Computed values

formula  symmetry  case  functional  remark  result
amorphous phase of In-Ga-Zn-O with 1:3:2 cation stoichiometry  -  O atom (bonded to 1 In and 2 Ga at 1.83 to 2.19 Å), quenched, defect-free, sample ID 4  HSE06 on r²SCAN geometries  such values missed their lab check; a learned potential made the glass  ¹⁷O QCC (C_Q) 5.81 MHz
β-Si<sub>3</sub>N<sub>4</sub>  -  O-Si pair (O<sub>N</sub>–Si<sub>N</sub>), q = 0, 3-fold coordinated N site, host N–Si bond lengths 1.73–1.74 Å  r²SCAN  -  Q_Si (Bader, single atom at r = 2.8 Å from the defect centre) 1.88 e; Q_N (Bader, single atom at r = 3.2 Å from the defect centre) -2.31 e; mean Bader charge on 2 N atoms at 3.3 Å from the defect centre -2.31 e; Q_Si (Bader, single atom at r = 3.4 Å from the defect centre) 3.11 e; mean Bader charge on 2 N atoms at 3.8 Å from the defect centre -2.30 e; Q_N (Bader, single atom at r = 3.9 Å from the defect centre) -2.31 e
the reaction Ni(CH2CHCH2)Cp(g) + 2 SiH3Cl(g) → NiSi(s) + 8/5 CpH(g) + SiCl2(g) + 16/5 H2(g)  -  -  ωB97M(2) with measured sublimation enthalpies and rev-vdW-DF2's formation energy of the solid  the same calculation in ωB97M-V missed its lab check  reaction enthalpy at 298 K 1.35 eV
free pair of neutral phosphorus and palladium atoms  -  lowest state found, E(AB) − E(A) − E(B)  scalar-relativistic r²SCAN  not checked against measurements  E<sub>int</sub> at R = 2 Å -2.539 eV
4H-SiC  -  Ca-for-Si substitution (Ca<sub>Si</sub>), at the k site of Si, total magnetic moment 2 μ_B for q = 0 and 1 μ_B for q = -1  r²SCAN + one-dimensional multiphonon theory with HSE06 coupling  the spin is unsure; from an extrapolated curve; other routes probably dominate; such values missed their lab check badly, and real capture can be far faster  direct MPE hole capture cross section at room temperature (initial charge -1) 2.6e-15 cm²
unsupported 10-cation-layer Hf<sub>0.5</sub>Zr<sub>0.5</sub>O<sub>2</sub> (101) slab cleaved from the tetragonal P42/nmc phase  -  Miller indices referred to a 3.6 × 3.6 × 5.2 Å cell, alternating Hf and Zr planes, clean surface  r²SCAN+rVV10  not checked against measurements  mean interplanar spacing of cation planes 1 and 2 over both film surfaces, indexed from each surface inwards 2.890 Å; mean interplanar spacing of cation planes 2 and 3 over both film surfaces, indexed from each surface inwards 2.939 Å; mean interplanar spacing of cation planes 3 and 4 over both film surfaces, indexed from each surface inwards 2.942 Å; mean interplanar spacing of cation planes 4 and 5 over both film surfaces, indexed from each surface inwards 2.946 Å; mean interplanar spacing of cation planes 5 and 6 over both film surfaces, indexed from each surface inwards 2.948 Å
SnF4(001)  -  reaction Sn* + 4 F* + Hhfac(g) → Sn vacancy + SnF3(hfac)(g) + HF(g) at a top Sn atom (originally bonded to 6 F), 1.65 nm² cell  ωB97M-V//r²SCAN+rVV10  r2SCAN+rVV10 missed its lab check on which materials etch  total reaction energy per atom removed 4.10 eV
HfSiO4  I41/amd  Al on Si's site, charge +1, spin 1, about C2 symmetry, nucleus: O with 1 Si at 1.63 Å and 2 Hf at 2.13 to 2.27 Å, 2.79 Å from the atom with the most spin, mean of 2 alike  r²SCAN on HSE06 geometries  a lower, rearranged state exists; in a test radical the isotropic part was over 25% off the all-electron value  ¹⁷O A<sub>iso</sub> -2.32 MHz; anisotropic part b of the ¹⁷O hyperfine interaction (A∥ = a<sub>iso</sub> + 2b) -3.28 MHz
Si-doped Pca21 HfO<sub>2</sub>, 12.5% of cation sites, with (100)-layered dopants occupying adjacent cation planes in sequence  -  supercell of Hf<sub>28</sub>Si<sub>4</sub>O<sub>64</sub>, σ<sub>ij</sub> = 0 for all components  GGA-PBEsol  not checked against measurements  a-axis lattice parameter 5.175 Å; cell parameter b 4.974 Å; c 5.020 Å
an isolated pair of neutral Mn and Os atoms  -  lowest electronic state found, spin-unrestricted  scalar-relativistic LDA  unlike r2SCAN's  twice the total spin projection (2S_z) at 0.5 Å 1
a Ge dangling bond (backed by two Si and one Ge) near the interface of SiO2 on relaxed Si0.75Ge0.25(001)  -  1.4 Å into the Si0.75Ge0.25 from interface 1  TASK  one site in one model; shallow levels aren't counted  equilibrium trap charge state with the Fermi level at E<sub>v</sub> of Si<sub>0.75</sub>Ge<sub>0.25</sub> 0.00 e; stable charge q at the Si<sub>0.75</sub>Ge<sub>0.25</sub> conduction-band edge Fermi level position -1 e
subsurface nitrogen occupying an interstitial position in Ru(0001)  -  1.7 × 10¹⁴ N atoms/cm², most stable position in the 2.15–4.3 Å depth range  RPBE on rescaled rev-vdW-DF2 geometries  the same calculation in rev-vdW-DF2 missed its lab check on pure metals  E<sub>abs</sub>(N) vs. NH<sub>3</sub>(g) − 3/2 H<sub>2</sub>(g) (exothermic if < 0) 3.14 eV; energy relative to adsorbed N 3.14 eV
HF adsorbed at the hydroxylated (111) facet of bixbyite-structured In<sub>2</sub>O<sub>3</sub> bearing 3.4 bridging OH groups per nm²  -  adsorbed without dissociation, 0.56/nm²  r²SCAN+rVV10  at best metastable, as a reacted form is lower in r2SCAN+rVV10  surface distortion energy 0.16 eV; distortion energy of the adsorbate, E<sub>dist</sub>,ads 0.38 eV; interaction energy (E<sub>int</sub>) of the distorted fragments, adsorbate and surface -1.57 eV; dispersion component of the adsorption energy from the nonlocal correlation functional -0.08 eV; change in zero-point vibrational energy on adsorption 0.04 eV; highest harmonic wavenumber of the adsorbate 1771 1/cm
amorphous InGaZnO4  -  O atom (bonded to 1 In, 1 Ga and 1 Zn; 3.24 Å from the defect) at an O vacancy (charge 0; the missing O was bonded to 3 In and 1 Ga; nearest metals In at 1.9 Å, In at 2.0 Å, In at 2.5 Å, Ga at 2.5 Å and Ga at 2.9 Å)  HSE06 on r²SCAN geometries  such values missed their lab check; a learned potential made the glass  ¹⁷O QCC (C_Q) -4.81 MHz
amorphous Si<sub>2</sub>N<sub>2</sub>O (1.7 NH<sub>2</sub>/nm², 3.4 OH/nm², 3.4 NH/nm²)  -  GeCl4 adsorbed, A = 1.18 nm², P = 10 Pa  transition-state theory on rev-vdW-DF2//r²SCAN+rVV10  not checked against measurements; includes a surface proton's move; one patch of a glass that a learned potential made; the slab has a lower form  log10 θ<sub>eq</sub> of the intact molecule at 250 °C, neglecting reactions -8.6
amorphous In-Ga-Zn oxide (In:Ga:Zn = 2:3:1)  -  O atom (bonded to 3 In and 1 Ga; 3.33 Å from the defect) at interstitial H (charge +1; as a hydroxyl; nearest metals Ga at 2.4 Å, Ga at 2.7 Å, In at 2.7 Å, Zn at 2.8 Å and Ga at 2.9 Å)  LAK on r²SCAN geometries  such values missed their lab check; a learned potential made the glass  ¹⁷O QCC (C_Q) -1.86 MHz